Mg2(fumarate)(terephthalate)(pyrazine) by r2SCAN-D4 => NF3 binding energy (BE) 21.1 kJ mol⁻¹, CHF3 binding energy (BE) 34.3 kJ mol⁻¹, theoretical density 0.713 g/cm^3, restricting pore diameter 4.7 angstrom
Mg2(difluoroterephthalate)(terephthalate)(tetrazine) by the DFT code (rVV10) => NF3 binding energy (BE) 23.7 kJ mol⁻¹, theoretical density 0.683 g/cm^3, largest pore cavity diameter d_LCD 9.27 angstrom, restricting pore diameter 7.4 angstrom
Mg2(F₂-bdc)(bdc)(dabco) by r2SCAN-D4 => NF3 binding energy (BE) 20.9 kJ mol⁻¹, theoretical density 0.743 g/cm^3, largest pore cavity diameter d_LCD 9.09 angstrom, restricting pore diameter 7.3 angstrom